With r²SCAN on HSE06 geometries, we obtain for a pair made of an oxygen-site vacancy and a titanium dopant on a hafnium site in polar orthorhombic hafnium oxide (space group Pca2₁, orthorhombic) (charge -2, spin 1, on the O site with 4 Hf at a mean 2.18 Å, about C1 symmetry, nucleus: O with 3 Hf at 2.03 to 2.13 Å, 3.18 Å from the atom with the most spin) (remark: the electron may be partly the host's own; in a test radical the isotropic part was over 25% off the all-electron value) a Fermi contact hyperfine coupling a_iso of ¹⁷O of -4.64 MHz and a ¹⁷O dipolar hyperfine coupling T (A∥ = a_iso + 2T) of -1.14 MHz.
Calculations on a pair made of a sulfur dopant on an oxygen site and a hafnium dopant on a silicon site in α-quartz silica (space group P3₂21, trigonal) (charge +3, spin 1/2, about C1 symmetry, nucleus: O with 2 Si at 1.59 to 1.64 Å, 3.89 Å from the atom with the most spin) with PBEsol on HSE06 geometries yield a Fermi contact hyperfine coupling a_iso of ¹⁷O of -4.12 MHz, a ¹⁷O dipolar hyperfine coupling T (A∥ = a_iso + 2T) of -1.03 MHz, a quadrupolar coupling constant χ of oxygen-17 of -5.42 MHz and a spin-up minus spin-down electron count in the atom's Voronoi cell of 0.006 electrons.
With HSE06, we obtain for a pair made of a nitrogen dopant on an oxygen site and a germanium dopant on a zirconium site in monoclinic zirconia (charge 0, spin 1/2, on the O site with 3 Zr at a mean 2.09 Å, about C1 symmetry, nucleus: O with 1 Ge at 2.00 Å and 3 Zr at 2.18 to 2.34 Å, 2.9 Å from the atom with the most spin) (remark: this charge is never the stable one) a Fermi contact hyperfine coupling a_iso of ¹⁷O of -3.27 MHz, a ¹⁷O dipolar hyperfine coupling T (A∥ = a_iso + 2T) of -2.74 MHz, a quadrupolar coupling constant χ of oxygen-17 of -3.42 MHz, a η_Q of 0.23, a spin-up minus spin-down electron count in the atom's Voronoi cell of 0.014 electrons and an integrated p spin density inside the atomic PAW sphere of 0.011 electrons.
With HSE06, we obtain for a pair made of interstitial oxygen and an yttrium dopant on an aluminum site in α-alumina (charge +1, spin 1/2, about C1 symmetry, nucleus: O with 3 Al at 1.82 to 1.95 Å and 1 Y at 2.08 Å, 2.38 Å from the atom with the most spin) a Fermi contact hyperfine coupling a_iso of ¹⁷O of -5.92 MHz, a ¹⁷O dipolar hyperfine coupling T (A∥ = a_iso + 2T) of -4.77 MHz, a quadrupolar coupling constant χ of oxygen-17 of 2.89 MHz, a η_Q of 0.88, a spin-up minus spin-down electron count in the atom's Voronoi cell of 0.024 electrons and an integrated s spin density inside the atomic PAW sphere of 0.001 electrons.
Calculations on a pair made of interstitial gallium and a nitrogen dopant on an oxygen site in beta-gallium oxide (space group C2/m, monoclinic) (charge +1, spin 1/2, on the O site with 3 Ga at a mean 1.87 Å, about Cs symmetry, nucleus: O with 3 Ga at 1.81 to 1.94 Å, 4.41 Å from the atom with the most spin, mean of 4 alike) with DD-PBE0 on HSE06 geometries (remark: this charge is never the stable one) yield a Fermi contact hyperfine coupling a_iso of ¹⁷O of -4.43 MHz, a ¹⁷O dipolar hyperfine coupling T (A∥ = a_iso + 2T) of -0.37 MHz, a quadrupolar coupling constant χ of oxygen-17 of 5.28 MHz and a spin-up minus spin-down electron count in the atom's Voronoi cell of 0.002 electrons.
With DD-PBE0 on HSE06 geometries, we obtain for a pair made of an oxygen-site vacancy and a phosphorus dopant on a silicon site in hafnium silicate (space group I4₁/amd, tetragonal) (charge 0, spin 1/2, about Cs symmetry, nucleus: O with 1 P at 1.64 Å and 2 Hf at 2.14 to 2.24 Å, 4.3 Å from the atom with the most spin, mean of 2 alike) (remark: this charge is never the stable one) a Fermi contact hyperfine coupling a_iso of ¹⁷O of -36.3 MHz, a ¹⁷O dipolar hyperfine coupling T (A∥ = a_iso + 2T) of -4.73 MHz, a quadrupolar coupling constant χ of oxygen-17 of -4.78 MHz and a spin-up minus spin-down electron count in the atom's Voronoi cell of 0.030 electrons.
With DD-PBE0 on HSE06 geometries, we obtain for Ta on Hf's site next to Y on Hf's site in HfZrO4 (space group Pc) (polar orthorhombic phase, Hf and Zr in alternate (001) planes, charge +1, spin 1/2, about C1 symmetry, nucleus: O with 1 Hf at 2.03 Å, 1 Zr at 2.14 Å, 1 O at 2.33 Å and 1 Y at 2.42 Å, 2.33 Å from the atom with the most spin) (remark: a lower, rearranged state exists) a Fermi contact hyperfine coupling a_iso of ¹⁷O of -39.4 MHz, a ¹⁷O dipolar hyperfine coupling T (A∥ = a_iso + 2T) of -61.0 MHz, a quadrupolar coupling constant χ of oxygen-17 of -6.26 MHz and a spin-up minus spin-down electron count in the atom's Voronoi cell of 0.381 electrons.
Calculations on a cobalt dopant on a lanthanum site in hexagonal lanthanum oxide (space group P-3m1, trigonal) (charge 0, spin 2, about Cs symmetry, nucleus: O with 1 Co at 1.95 Å and 3 La at 2.48 to 2.53 Å, 1.95 Å from the atom with the most spin) with r²SCAN on HSE06 geometries (remark: in a test radical the isotropic part was over 25% off the all-electron value) yield a Fermi contact hyperfine coupling a_iso of ¹⁷O of -12.9 MHz and a ¹⁷O dipolar hyperfine coupling T (A∥ = a_iso + 2T) of 3.30 MHz.
Calculations on a pair made of a scandium dopant on a magnesium site and an aluminum dopant on a magnesium site in magnesium oxide (charge +1, spin 1/2, about C2v symmetry, nucleus: O with 6 Mg at 2.08 to 2.13 Å, 3.62 Å from the atom with the most spin, mean of 4 alike) with HSE06 yield a Fermi contact hyperfine coupling a_iso of ¹⁷O of -7.23 MHz, a ¹⁷O dipolar hyperfine coupling T (A∥ = a_iso + 2T) of -0.41 MHz, a quadrupolar coupling constant χ of oxygen-17 of -0.30 MHz, a η_Q of 0.59, a spin-up minus spin-down electron count in the atom's Voronoi cell of 0.004 electrons and an integrated s spin density inside the atomic PAW sphere of 0.001 electrons.
Calculations on a pair made of an oxygen-site vacancy and a germanium dopant on an yttrium site in cubic yttrium oxide (charge -2, spin 1/2, on the Y site with 6 O at a mean 2.28 Å, about C1 symmetry, nucleus: O with 4 Y at 2.19 to 2.32 Å, 3.43 Å from the atom with the most spin) with HSE06 yield a Fermi contact hyperfine coupling a_iso of ¹⁷O of -10.1 MHz, a ¹⁷O dipolar hyperfine coupling T (A∥ = a_iso + 2T) of -2.44 MHz, a quadrupolar coupling constant χ of oxygen-17 of -0.86 MHz, a η_Q of 0.63, a spin-up minus spin-down electron count in the atom's Voronoi cell of 0.033 electrons and an integrated s spin density inside the atomic PAW sphere of 0.001 electrons.
With HSE06, we obtain for a silver dopant on a titanium site in rutile titanium dioxide (space group P4₂/mnm, tetragonal) (charge -2, spin 1/2, about C2h symmetry, nucleus: O with 2 Ti at 1.87 to 1.92 Å and 1 Ag at 2.10 Å, 2.1 Å from the atom with the most spin, mean of 2 alike) a Fermi contact hyperfine coupling a_iso of ¹⁷O of -55.3 MHz, a ¹⁷O dipolar hyperfine coupling T (A∥ = a_iso + 2T) of -21.6 MHz, a quadrupolar coupling constant χ of oxygen-17 of -3.58 MHz, a η_Q of 0.76, a spin-up minus spin-down electron count in the atom's Voronoi cell of 0.132 electrons and an integrated s spin density inside the atomic PAW sphere of 0.007 electrons.